monoclinic ZrO₂ [P2₁/c], Se_O, charge -1, spin 1/2, on the O site with 3 Zr at a mean 2.09 Å, about C1 symmetry, nucleus: Zr with 7 O at 2.04 to 2.34 Å and 1 Se at 3.42 Å, 4.03 Å from the atom with the most spin / PBEsol on HSE06 geometries (remark: hardly checked against measurements for such a metal; much of the isotropic part may be the PAW potential's error; the isotropic part is numerically unsure by about 3 MHz; the orbital term is left out, and may be large; the isotropic part lacks core polarization) / isotropic hyperfine parameter a for zirconium-91 1.55 MHz